Calculated properties

We ran HSE06 hybrid DFT on Zn-site Au in ZnBF5 (space group C2/c, no. 15) (1 out of 4) and found that its lattice parameter a is 7.361 angstrom, its lattice constant b is 8.333 angstrom, its lattice parameter c is 7.229 angstrom, its mean dopant-site bond length (CN = 2) is 1.993 angstrom and its ΔV/V (per-atom volumes) is 6.202 %. We ran r2SCAN meta-GGA on P-site Te in Sr2ZnPBi (space group Cmc21, no. 36) (with 25% tellurium) and found that its lattice parameter a is 4.617 angstrom, its lattice constant b is 16.53 angstrom, its lattice parameter c is 8.007 angstrom, its mean dopant-site bond length (CN = 2) is 2.943 angstrom and its ΔV/V (per-atom volumes) is 4.627 %. When Ga2Al (space group P4/mmm, no. 123) is calculated with r2SCAN meta-GGA, the lattice parameter a is 2.944 angstrom, the lattice parameter c is 6.142 angstrom, the mass density is 5.190 g cm⁻³, the average nearest-neighbor distance is 2.601 angstrom and the smallest interatomic separation is 2.523 angstrom. We ran HSE06 hybrid DFT on CsRbHgTe (space group P4222, no. 93) and found that its lattice parameter a is 8.887 angstrom, its lattice parameter c is 8.923 angstrom, its mass density is 5.152 g cm⁻³, its average nearest-neighbor distance is 3.796 angstrom and its mean interatomic distance between rubidium and its 8 nearest neighbouring atoms is 3.799 angstrom. When Ge-site Al in SnGeSi6 (space group P3m1, no. 156) (1 out of 4) is calculated with r2SCAN meta-GGA, the lattice parameter a is 3.939 angstrom, the lattice parameter c is 13.18 angstrom, the mean dopant-site bond length (CN = 4) is 2.433 angstrom and the ΔV/V (per-atom volumes) is 0.310 %. When LiFePb2O6 (space group R3, no. 146) is calculated with r2SCAN meta-GGA (remark: doubtful: the cell may not be fully relaxed), the lattice parameter a is 5.357 angstrom and the lattice parameter c is 13.81 angstrom. We ran r2SCAN meta-GGA on Ta substituting for Nb in NbW6Mo (space group P4/mmm) (1 in 4) and found that its lattice parameter a is 4.498 angstrom, its lattice parameter c is 6.362 angstrom, its mean dopant-site bond length (CN = 8) is 2.766 angstrom and its ΔV/V (per-atom volumes) is 0.000 %. We ran r2SCAN meta-GGA on Au substituting for Ag (site 2 of 3) in Co5Ag3 (space group P3m1) (8.33% Au) and found that its lattice parameter a is 2.658 angstrom, its lattice parameter c is 17.56 angstrom, its mean dopant-site bond length (CN = 12) is 2.777 angstrom and its ΔV/V (per-atom volumes) is 0.322 %. When Hg3S2Se (space group Cc) is calculated with r2SCAN meta-GGA, the lattice parameter a is 7.359 angstrom, the lattice constant b is 12.77 angstrom and the lattice parameter c is 7.356 angstrom. When Cu-site Mn in Ba2MgCu2 (space group P4/mbm, no. 127) (with 12.5% manganese) is calculated with r2SCAN meta-GGA, the lattice parameter a is 8.386 angstrom, the lattice parameter c is 4.477 angstrom, the average nearest-neighbor distance at the doped site is 2.516 angstrom and the ΔV/V (per-atom volumes) is 3.086 %. We ran r²SCAN+D3(BJ) on Se-site Te (site 1 of 3) in TaSn3S4Se4 (space group Pm, no. 6) (1 out of 8) and found that its lattice parameter a is 6.100 angstrom, its lattice constant b is 7.555 angstrom, its lattice parameter c is 6.499 angstrom, its mean dopant-site bond length (CN = 3) is 2.878 angstrom and its ΔV/V (per-atom volumes) is 1.743 %. We ran r2SCAN meta-GGA on Sb-site Si in TiV5Sb2 (space group P-4m2, no. 115) (1 out of 8) and found that its lattice parameter a is 4.937 angstrom, its lattice parameter c is 4.915 angstrom, its mean dopant-site bond length (CN = 12) is 2.657 angstrom and its ΔV/V (per-atom volumes) is -1.536 %.